an extra Mo atom in amorphous Na2Si2O5, mean over cells' lowest sites / DD-PBE0 on r²SCAN geometries (remark: not checked against measurements; a learned potential made the glass) / transition level above valence band (+3/+2): 3.95 eV / transition level above valence band (+2/+1): 5.68 eV
Dy2O3 [Ia-3], B on O's site / r²SCAN with HSE06 band edges (remark: the host's gap may be too narrow; 4f levels left out) / transition level above valence band (+2/0): 4.11 eV / transition level below conduction band (+2/0): 1.34 eV
α-germanium selenide [Pnma], substitutional scandium on the germanium site (Sc_Ge) / r²SCAN+rVV10 with HSE06 band edges (remark: less sure for a partly filled d or f shell; this method missed its lab check) / transition level above valence band (+1/-1): 1.23 eV / transition level below conduction band (+1/-1): 0.13 eV
(Al_WV_Se) pair in suspended monolayer 2H-WSe2 / HSE06 (remark: such values missed their lab check) / transition level above valence band (0/-1): 1.07 eV / transition level below conduction band (0/-1): 1.01 eV / transition level relative to the vacuum level (0/-1): -4.41 eV / transition level above valence band (-1/-2): 2.18 eV / transition level below conduction band (-1/-2): -0.10 eV / transition level relative to the vacuum level (-1/-2): -3.30 eV
free-standing 2H-MoSe2 monolayer with Ga at the Mo site / dielectric-dependent range-separated hybrid r²SCAN (remark: such values missed their lab check) / transition level above valence band (+1/0): 0.30 eV / transition level below conduction band (+1/0): 2.14 eV / transition level relative to the vacuum level (+1/0): -5.69 eV / transition level above valence band (0/-1): 1.42 eV / transition level below conduction band (0/-1): 1.02 eV / transition level relative to the vacuum level (0/-1): -4.57 eV
diamond (carbon), pair made of a boron substitutional and a sulfur substitutional (B_C–S_C), in its lowest form at each charge / DD-r²SCAN / transition level above valence band (+1/0): 3.89 eV / pressure coefficient of the transition level's height above the valence band (+1/0): 4 meV/GPa / pressure coefficient of the transition level's depth below the conduction band (+1/0): 2 meV/GPa
ordered AlSb0.5As0.5 [P-4m2], boron interstitial (B_i), an ordered alloy / DD-RSH-CAM (remark: a lower state may be missing; spin-orbit coupling matters here, and is left out; this method missed its lab check) / transition level above valence band (+1/0): 0.65 eV / transition level below conduction band (+1/0): 0.78 eV / transition level above valence band (0/-1): 1.11 eV / transition level below conduction band (0/-1): 0.31 eV
MgZn3Se4 [P-43m], Ir on Zn's site, an ordered alloy / DD-RSH-CAM (remark: spin-orbit coupling matters here, and is left out; less sure for a partly filled d or f shell) / transition level above valence band (+2/+1): 0.43 eV / transition level below conduction band (+2/+1): 2.95 eV / transition level above valence band (+1/0): 0.95 eV / transition level below conduction band (+1/0): 2.42 eV / transition level above valence band (0/-1): 2.80 eV / transition level below conduction band (0/-1): 0.58 eV
complex of Te_S and an adjacent in-plane V_S in a free-standing 2H-phase WS2 monolayer / r²SCAN+rVV10 with spin–orbit coupling (remark: such values missed their lab check) / transition level above valence band (0/-1): 1.55 eV / transition level below conduction band (0/-1): 0.17 eV / transition level relative to the vacuum level (0/-1): -4.18 eV
ordered Mg0.125Zn0.875Se [F-43m], substitutional carbon on the zinc site (C_Zn), an ordered alloy, on the 24g site with 4 Se neighbours at a mean 2.46 Å / G0W0 from r²SCAN + r²SCAN relaxation energies (remark: the host's gap may be too narrow; not converged with the cell's size; not checked against measurements) / transition level above valence band (+2/+1): 1.04 eV / transition level above valence band (+1/0): 1.52 eV / transition level above valence band (0/-1): 2.25 eV
Ga3AlP4 [P-43m], W on Ga's site, an ordered alloy / DD-RSH-CAM (remark: spin-orbit coupling matters here, and is left out; less sure for a partly filled d or f shell) / transition level above valence band (+1/0): 1.29 eV / transition level below conduction band (+1/0): 1.09 eV / transition level above valence band (0/-1): 1.90 eV / transition level below conduction band (0/-1): 0.48 eV
added Sb atom in a-Si:H (H content 10 at.%), mean over cells' lowest sites / HSE06 on r²SCAN geometries (remark: not checked against measurements; a learned potential made the glass; a charge between them is left out, as it didn't stay on the guest) / transition level above valence band (+1/-1): 0.83 eV